DFT results

Within r2SCAN, Hf<sub>3</sub>Tc<sub>2</sub>Pd (space group P4/mmm, tetragonal) is found to have a formation energy from the elements of -0.67 eV/atom.
A neutral vacancy on the La sublattice in LaAg<sub>2</sub>Bi<sub>2</sub> (space group Cmcm, orthorhombic) was studied in r2SCAN, where its change in total supercell magnetisation on introducing a vacancy equals 0.00 μ_B.
Cu<sub>2</sub>ZnSiSeS<sub>3</sub> (space group Cm, monoclinic) was studied in HSE06, where its magnetic moment equals 0.00 μB/atom.
The (11-1) surface of YCuSe2 (space group P21/c) was studied in r2SCAN, where its specific surface energy equals 0.47 J/m2.